Within r2SCAN meta-GGA, Nb on Si's site in β-Si3N4 in P63/m (net spin 1 μB at charge -2 and 0 μB at charge -3) (remark: one charge is never the lowest (negative U); one vibration describes it poorly; one charge would lose its carrier to a band; such values missed their lab check) is found to have a Huang–Rhys factor on the q = -2 potential energy surface, starting from the q = -3 structure of 35, a ħΩ (charge -2, -2/-3 configuration coordinate) of 50 meV, a Huang–Rhys factor on the q = -3 potential energy surface, starting from the q = -2 structure of 20, a ħΩ (charge -3, -2/-3 configuration coordinate) of 40 meV and an emission FWHM at 0 K for hole capture in charge state -3 of 0.44 eV.
The Na_i defect in α-quartz silica in P3_221, #154 (spin magnetic moments of 0 and 1 μB in charge states +1 and 0, respectively) was studied in DD-r2SCAN (remark: one charge is never the lowest (negative U); one vibration describes it poorly; such values missed their lab check), where its Huang–Rhys factor on the q = +1 potential energy surface, starting from the q = 0 structure equals 130, its ħΩ (charge +1, +1/0 configuration coordinate) equals 25 meV, its ħΩ (charge 0, +1/0 configuration coordinate) equals 29 meV and its emission FWHM at 0 K for hole capture in charge state 0 equals 0.73 eV.
As on O's site in monoclinic HfO2 in P21/c (on the O site with 3 Hf neighbours at a mean 2.08 Å, net spin 0 μB at charge +7 and 1 μB at charge +6) was studied in HISS (remark: it has rearranged away from the named sites; one charge is never the lowest (negative U); an unsure charge correction; one vibration describes it poorly; such values missed their lab check), where its Huang–Rhys factor on the q = +7 potential energy surface, starting from the q = +6 structure equals 75, its ħΩ (charge +7, +7/+6 configuration coordinate) equals 31 meV, its Huang–Rhys factor on the q = +6 potential energy surface, starting from the q = +7 structure equals 89 and its ħΩ (charge +6, +7/+6 configuration coordinate) equals 26 meV.